Calculated properties

MgO (Fm-3m), N migration by the interstitial mechanism, path: the lowest for long-range travel, charge +1 | DFT-PBEsol (remark: the supercell may bias an open shell's anisotropy; not checked against measurements) | dE_m/dε for in-plane biaxial strain, (001) plane (ε > 0 in tension, min. over orientations): -111 meV/% | maximum ∂Em/∂ε_biax over orientations, (001) plane, tensile strain positive: 55 meV/% | minimum strain derivative of the migration barrier over orientations, uniaxial stress along [110] (tensile strain positive): -106 meV/% | largest (most positive) strain coefficient of the migration energy among orientations, under uniaxial tension along [110]: 26 meV/%
adsorbed Ru monomer on clean θ-TaN(0001) (Ta-terminated) | transition-state theory on r2SCAN+rVV10 with rev-vdW-DF2's prefactor (remark: this method missed its lab check on barriers; the program warned about an electronic state; the slab's magnetism may be an artefact) | hopping rate per path in the easiest direction at 25 °C: 1e+06 s⁻¹ | hopping rate per path in the easiest direction at 100 °C: 2e+07 s⁻¹ | hopping rate per path in the easiest direction at 250 °C: 5.8e+08 s⁻¹ | hopping rate per path in the easiest direction at 400 °C: 3.8e+09 s⁻¹
O-vacancy defect in a-In-Ga-Zn-O of metal composition In:Ga:Zn = 10:1:1 (atomic), independent structural model 1 with 177 atoms | HSE06 (relaxed in HSE06) + transition-state theory with r2SCAN prefactors (remark: a learned potential made the glass; not checked against measurements) | activation energy for defect diffusion (charge +2, 100–400 °C): 1.33 eV | base-10 logarithm of the diffusivity prefactor D0 in cm²/s in the +2 charge state, 100–400 °C: -1.0
Si3H8 adsorbed on a silicon-terminated TaSi2(10-12) slab precovered with 9.2 chlorine atoms per nm², A = 1.53 nm² | optB88-vdW//rev-vdW-DF2 (remark: the same calculation in rev-vdW-DF2 missed its lab check on clean surfaces; the surface itself rearranges; it may split as it lands; an adsorbed state may be short-lived; may include a further rebuilding of the surface; the layer is metastable; it binds differently on the clean surface) | shift in adsorption energy vs. the clean surface (positive if weaker): 0.48 eV
BN (F-43m), Mg_B, -1 charge state, excluding phonon scattering by free carriers | r2SCAN + T-matrix and Boltzmann transport (remark: this method missed its lab check on dopants that give free carriers; the defect's scattering is probably a little low) | threshold defect concentration (10% decrease in lattice thermal conductivity κ_lat, 300 K): 4.1e+18 cm⁻³ | threshold defect concentration (50% decrease in lattice thermal conductivity κ_lat, 300 K): 8.4e+19 cm⁻³
brookite GeO2, cell relaxed at zero pressure | DFT-PBEsol (remark: the same calculation in r2SCAN+rVV10 missed its lab check; the brookite cell's phonons weren't tested) | energy relative to rutile: 172.3 meV per formula unit
otherwise hydrogen-terminated 4H-SiC(0001) surface with steps one bilayer high, reaction H(g) + F* → HF(g) (abstraction by a radical) at a surface C atom at a step's edge, H bonded to a neighbouring C, A = 2.62 nm² per cell | ωB97M-V//r2SCAN+rVV10 (remark: not checked against measurements) | precursor-state adsorption energy before reaction (negative = bound): 0.04 eV | reaction energy from separated reactants to separated products: -1.71 eV | E(adsorbed products) − E(separated reactants), before desorption: -1.89 eV | energy required to desorb the gaseous product: 0.18 eV
clean (111) surface of bixbyite In2O3, reaction In(tfac)3* + 3 H* (on O) → In vacancy holding 3 H + In(tfac)3(g) (tfac = trifluoroacetylacetonate) at a top In atom (originally bonded to 5 O), cell area 1.78 nm² | ωB97M-V//r2SCAN+rVV10 (remark: not checked against measurements; a state may be metastable; crowded by its periodic images) | desorption energy (E_des) of the etch product: 4.17 eV
reaction Zn(Me-amd)(C2H5)* → Zn(Me-amd)* + C2H5* on Ir(111), Me-amd: N,N'-dimethylacetamidinate | harmonic transition-state theory on RPBE//rev-vdW-DF2 (remark: an earlier saddle may be higher) | decadic logarithm of the forward rate coefficient in s⁻¹ at 200 °C: 7.2 | decadic logarithm of the forward rate coefficient in s⁻¹ at 300 °C: 8.1 | decadic logarithm of the forward rate coefficient in s⁻¹ at 400 °C: 8.8 | lg(k_rev/s⁻¹) at 300 °C, site-normalised, unit coverages: 3.7 | log10 of the reactive sticking probability at 300 °C: -9.1
CuCl2(001) surface, reaction Cu(NH3)* + 2 Cl* → Cu vacancy + CuCl2(NH3)(g) at a top Cu atom (originally bonded to 4 Cl), cell area 1.67 nm² | r2SCAN+rVV10 (remark: not checked against measurements; a lower magnetic state may exist) | desorption energy (E_des) of the etch product: 2.41 eV
pristine Mo(110), reaction MoOCl4 → MoOCl3* + Cl* at a full inhibitor layer of bis(dimethylamino)dimethylsilane (bound by SiMe2(NMe2)2 → SiC6H17N2* + ½ H2; 2.0 per nm²), less one molecule per cell,, supercell area of 1.54 nm² | r2SCAN+rVV10 | Bader charge on the reacting Cl atom in the transition state: -0.65 e
gaseous SiH(NMe2)2⁻, singlet, anion of: bis(dimethylamido)hydridosilicon | ωB97X-D3(BJ) | zero-point energy: 4.657 eV
the intrinsic stacking fault on (111) in a random fcc Cu0.917Pt0.083 alloy, without segregation | RPBE on r2SCAN geometries (remark: the same calculation in r2SCAN missed its lab check) | γSF: 52.6 mJ/m²
interstitial O near the a-HfO2/a-In3GaZn2O8 interface, 1.8 Å into the amorphous In3GaZn2O8 from interface 1, bonded to 1 Hf + 1 O at charge +2, bonded to 1 Hf + 2 Zn at charge -2 | DFT (r2SCAN) (remark: one site in one model; shallow levels aren't counted; its depth differs with its charge) | thermodynamically stable charge state with EF at the valence band maximum of amorphous In3GaZn2O8: 0.00 e | q(EF = E_CBM), a-In3GaZn2O8: -2 e
non-crystalline In-Zn oxide of metal composition In:Zn = 1:5, Zn atom (bonded to 4 O; 2.25 Å from the defect) at an O vacancy (charge +2; the missing O was bonded to 4 Zn; nearest metals Zn at 1.9 Å, Zn at 2.3 Å, Zn at 2.3 Å, Zn at 2.6 Å and Zn at 3.1 Å) | LAK on r2SCAN geometries (remark: such values missed their lab check; a learned potential made the glass) | electric quadrupole interaction constant C_Q(⁶⁷Zn): 30.0 MHz
aqueous equilibrium [Cu(SO4)(H2O)5] + SO4²⁻ ⇌ [Cu(SO4)2(H2O)4]²⁻ + H2O, ligand, in any protonation state: sulfate | PBE0-D3(BJ)/SMD//B3LYP-D4 with 12 explicit outer waters (remark: the same calculation in ωB97M-V/SMD missed its lab check; the method's mean absolute error on like measurements is 2.2 log units) | base-10 logarithm of the binding constant K at 25 °C: 2.5
NO(ads) on Al3Ti(110) with Al termination | optB88-vdW//rev-vdW-DF2 (remark: the same calculation in rev-vdW-DF2 missed its lab check on binding energies) | ΔG_ads (harmonic approximation, 200 °C, 10 Pa): -1.92 eV | ΔG_ads (harmonic approximation, 300 °C, 10 Pa): -1.66 eV | ΔG_ads (harmonic approximation, 400 °C, 10 Pa): -1.40 eV
the reaction Al(CH3)3F* + RuOF3* → Al(CH3)2F* + RuO(CH3)F3* on Ru(0001) | harmonic transition-state theory on optB88-vdW//rev-vdW-DF2 (remark: the same calculation in rev-vdW-DF2 missed its lab check on barriers; a bond is so stretched that an adsorbate may be little more than its pieces; a pose with a barely broken bond is lower; the barrier may be far too high, as the path may not begin at the reactant's lowest pose; the path may not begin at the reactant's pose; only an estimate, as no saddle converged; a reactant or product has no intact minimum) | log10(kf/s⁻¹) at 200 °C, per site at unit coverages: -6.5 | log10(kf/s⁻¹) at 300 °C, per site at unit coverages: -2.8 | log10(kf/s⁻¹) at 400 °C, per site at unit coverages: -0.3
amorphous In-Ga-Zn oxide (In:Ga:Zn = 2:1:1), O vacancy (charge +1) | HSE06 on r2SCAN geometries (remark: not checked against measurements; a learned potential made the glass; such forms are almost never the stable ones; some sites may ionize in a larger cell) | SD of the complete ESR hyperfine pattern from In, Ga and H (24-site average): 223.9 mT | rms width of the whole ESR spectrum from In, Ga and H hyperfine splittings (smallest of 24 sites): 61.9 mT | second-moment width √M2 of the whole EPR spectrum from In, Ga and H hyperfine couplings (highest of 24 sites): 443.8 mT | 1σ spread over 24 sites in the rms width of the full EPR spectrum due to In, Ga and H hyperfine splittings: 122.2 mT
C-alloyed polar Pca2₁ HfO2 with C on 3.12% of cation sites, zero stress, single Hf31CO64 SQS, homogeneous polarization switching via the tetragonal phase | HSE06 on r2SCAN+rVV10 geometries (remark: the tetragonal structure is distorted) | computed band gap (at the transition state): 6.11 eV
beta-N4Si3 (P6_3/m), O_N, isotropic average, defects of charge +1 at the N(2c) site on the C3 axis, excluding scattering by free carriers | PBEsol (partly with r2SCAN force constants) + T-matrix and Boltzmann transport (remark: the same calculation in r2SCAN missed its lab check on dopants that give free carriers; the defect's scattering is probably a little low; this method makes the pure crystal's conductivity far too high) | phononic thermal conductivity at 300 K with 1 × 10¹⁷ defects per cubic centimeter: 163 W/(m·K) | kL (300 K, defect conc. 1e18 cm⁻³): 163 W/(m·K) | phonon thermal conductivity at 300 K and a defect density of 1 × 10¹⁹ cm⁻³: 161 W/(m·K) | lattice thermal conductivity at 300 K for a defect concentration of 1 × 10²⁰ cm⁻³: 150 W/(m·K) | κL at 300 K with 1 × 10²¹ defects/cm³: 105 W/(m·K)
hydroxylated (101) surface of α-cristobalite SiO2, 4.9 OH nm⁻², all single silanols, reaction O-H* + NiCp2 → O-Ni(C5H5)* + CpH (first ligand exchange), surface supercell of 1.63 nm² | transition-state theory on r2SCAN+rVV10 (remark: this method missed its lab check on barriers; the products lie above the transition state) | log10 k_ads→TS (k in s⁻¹) at 100 °C: 0.4 | log10 k_ads→TS (k in s⁻¹) at 200 °C: 2.8 | log10 k_ads→TS (k in s⁻¹) at 300 °C: 4.5 | log10 k_ads→TS (k in s⁻¹) at 400 °C: 5.6
the reaction Hf(N(CH3)2)2(NH2)* → Hf(HN(CH3)2)(N(CH3)2)(NH)* on Hf/N-terminated HfN(100) | r2SCAN+rVV10//rev-vdW-DF2 (remark: the same calculation in rev-vdW-DF2 missed its lab check; the program warned about an electronic state) | activation barrier relative to the adsorbed reactant: 1.25 eV
low-density amorphous structure of InGaZnO4 at 4.75 grams per cubic centimetre, O atom (bonded to 2 Ga and 1 Zn at 1.83 to 2.07 Å), melt-quench model no. 6, without defects | HSE06 on r2SCAN geometries (remark: such values missed their lab check; a learned potential made the glass) | C_Q(¹⁷O): -5.23 MHz